Simulation summary

We ran r2SCAN meta-GGA on Co5Ni4Ir (P1, No. 1) and found that its minimum Ni–Ni interatomic distance is 2.44 Å, its minimum Co–Co interatomic distance is 2.45 Å, its d_NN(Co–Ni) is 2.46 Å and its d_NN(Co–Ir) is 2.50 Å.
We ran r2SCAN meta-GGA on Ca3Pt9GeB2 (P-3m1, No. 164) and found that its DOS at the Fermi level is 0.26 per eV per atom.
We ran r2SCAN+rVV10 on K2CdNpSe4 (P2/m, No. 10) and found that its d_NN(Np–Se) is 2.82 Å, its d_NN(Cd–Se) is 2.84 Å and its d_NN(K–Se) is 3.21 Å.
When Zr3Ti3Ga2Si (P-62m, No. 189) is calculated with r2SCAN meta-GGA, the worst-axis ρ_0λ is 29.2 ×10⁻¹⁶ Ω m².
When BiTiSbO6 (P-31c, No. 163) is calculated with r2SCAN meta-GGA, the mean Bi Bader volume is 17.9 Å3, the mean Ti Bader volume is 6.8 Å3, the mean Sb Bader volume is 8.9 Å3 and the mean O Bader volume is 14.0 Å3.
When Pd2InGa5 (Immm, No. 71) is calculated with r2SCAN meta-GGA, the shear modulus μ is 18.3 GPa, the modulus of elasticity in tension is 51.6 GPa, the Poisson coefficient is 0.41, the volumetric mass density is 8.05 g/cm^3, the bulk modulus is 90.3 GPa and the Ranganathan–Ostoja-Starzewski anisotropy index is 8.1.
We ran r2SCAN+rVV10 on Li2ScBr5 (Cm, No. 8) and found that its V/N is 32.9 Å3/atom.
When Zr2CrPt (P4/mmm, No. 123) is calculated with r2SCAN meta-GGA, the Fermi-level density of states g(E_F) in the presence of SOC is 0.75 per eV per atom and the cohesive energy E_c including the spin-orbit interaction is 5.39 eV atom⁻¹.
When PdIn10S10 (Pbam, No. 55) is calculated with r2SCAN+rVV10, the electron mass parallel to the c-axis is 0.082 m_e, the electron effective mass along b is 0.28 m_e and the effective electron mass in the a direction is 0.41 m_e.
We ran r2SCAN+rVV10 on Mn3AlTe6 (Pm) and found that its total spin magnetic moment with spin-orbit coupling is 12.10 μB per formula unit.
We ran r2SCAN meta-GGA on Cs2RbFe(CN)6 (P21/c) and found that its convex hull distance ΔE_hull is 94 meV/atom, its cohesive energy is 5.27 eV atom⁻¹ and its volumetric mass density is 2.58 g/cm^3.
We ran r2SCAN meta-GGA on Al (P4_132, No. 213) and found that its compression modulus is 81 GPa. Experimentally, Al (Fm-3m) has a bulk modulus of 75.5 GPa (293 K, 99.99% purity).
We ran r2SCAN+rVV10 shifted to the HSE06 gap on Tl2BaSnSe4 (I-42m, No. 121) and found that its ordinary refractive index at 589 nm is 3.46 and its refractive index n in the crystallographic c direction at λ = 589 nm is 3.10.
We ran r2SCAN meta-GGA on Ba2Cu2SeSF2 (P4mm, No. 99) and found that its conduction-band effective mass parallel to the ab plane is 0.35 m_e and its electron mass parallel to the c-axis is 1.5 m_e.
When Y2Al3Ge2 (C2/m, No. 12) is calculated with r2SCAN meta-GGA, the minimum Ge–Ge interatomic distance is 2.53 Å, the d_NN(Al–Ge) is 2.65 Å and the d_NN(Y–Ge) is 2.88 Å.
When GdAuSi (P6_3/mmc, No. 194) is calculated with r2SCAN meta-GGA, the site-projected magnetic moment of Gd is 7.12 Bohr magnetons and the site-projected magnetic moment of Si is -0.05 Bohr magnetons.